Q: What does r²SCAN molecular dynamics give for the recoil ejection of H from the surface of (0001) surface of ruthenium, initially bare, with 4.0 hydrogen atoms added per square nanometer (kick along the outward normal to the H atom, which has 3 H-Ru bonds to the surface and is outermost, 0.76 nm² cell at 0 K) (remark: not checked against measurements)?
A: The outward kinetic energy left to the H once it has escaped (estimated after a recoil of 3.101 eV) is 0.08 eV and the outward kinetic energy left to the H once it has escaped (estimated after a recoil of 4.529 eV) is 1.51 eV.